Q: What does r2SCAN give for La$_{3}$Rh$_{3}$Sn (space group Cmcm)?
A: The nearest neighbours (Rh–Sn) is 2.75 Å and the nearest neighbours (La–Rh) is 2.77 Å.

Q: What does r2SCAN give for TiIr$_{2}$Ga$_{2}$ (space group Pmmn)?
A: The nearest neighbours (Ir–Ga) is 2.53 Å and the nearest neighbours (Ti–Ir) is 2.56 Å.

Task: estimate the r2SCAN+rVV10 result for BaAgSbSe$_{3}$ (space group C2/c).
Answer: nearest neighbours (Ag–Se) 2.55 Å, nearest neighbours (Sb–Se) 2.57 Å and nearest neighbours (Ba–Se) 3.29 Å

Task: estimate the r2SCAN result for Na$_{9}$GdSi$_{4}$S$_{12}$ (space group C2).
Answer: nearest neighbours (Si–S) 2.10 Å, nearest neighbours (Na–S) 2.76 Å and nearest neighbours (Gd–S) 2.80 Å